First-principles data

## XeF2 on aminated monoclinic HfO2(001) bearing 3.8 nm⁻² bridging NH2 and 3.8 nm⁻² bridging OH, coverage 0.95 per nm², intact
r²SCAN+rVV10 results
remark: the surface is metastable, as it has a lower form; at best metastable, as a reacted form is lower in r2SCAN+rVV10
minimum F-Hf distance between adsorbate F and surface Hf: 2.44 Å
maximum adsorption-induced Xe–F bond length change: 0.064 Å